First-principles data

According to DFT-PBEsol, Hf2KO6Y (space group Amm2) has an energy of formation of -3.24 eV/atom.